Simulation summary

We ran r2SCAN meta-GGA on SnTc2Br6 in P3 and found that its enthalpy of formation is -0.37 eV atom⁻¹.